Simulation summary

Formula  Case  Method  Remark  Mean F-Si ICOHP (added F bonded to 1 Si) [eV]  Mean F-Si bond order ICOBI (added F bonded to 1 Si)
β-Si3N4(0001) surface bearing 6.0 NH2 and 6.0 NH per nm², with 1.3 HF per nm² adsorbed  1.50 nm² cell  r2SCAN+rVV10  from a provisional projection  -8.49  0.61
initially bare Si0.5Ge0.5(100), with buckled dimers (p(2×2)), after adsorbing 8.2 F per nm²  1.23 nm² cell  r2SCAN+rVV10  a rebuilt layer, which a real surface needn't reach; from a provisional projection; one random arrangement of the alloy  -8.48  0.68